Simulation summary

DFT (PBE) predicts that Ba2TiPbO6 (barium titanium lead oxide) [Fm-3m, #225] has an electron effective mass m* of 0.37 m₀.
LAK predicts that GeSb2S4 [R3m, #160] has an electron effective mass m* of 0.31 m₀.
DFT-LDA predicts that LaPbAlTiO6 [P42/mmc, #131] (ε_biax = -3% in the (001) plane) (remark: doubtful) has an electron effective mass m* of 1.26 m₀.
DFT (PBEsol) predicts that WTeMoO9 [P3m1, #156] (+3% shear deformation between [0001] and [1-100]) (remark: doubtful) has an electron effective mass m* of 0.72 m₀.
DFT (PBEsol) gives Si2GeO6 [C222, #21] ((001)-plane biaxial strain: +1.6%, cell clamped out of plane) an electron effective mass m* of 0.53 m₀.
DFT (PBEsol) predicts that Sc3GaO6 [R3] (on the lattice of In3GaO6) has an electron effective mass m* of 1.70 m₀.
DFT-LDA gives ZrTiO4 [Pc] (-3.6% biaxial strain in the (010) plane) an electron effective mass m* of 2.08 m₀.
GLLB-SC predicts that ZnS (zinc sulfide) [P63mc, #186] (ε_biax = +0.8% in the (11-20) plane) has an electron effective mass m* of 0.20 m₀. As measured, unstrained ZnS (phase not stated) has an electron mass of 0.28 m_e (at Γ).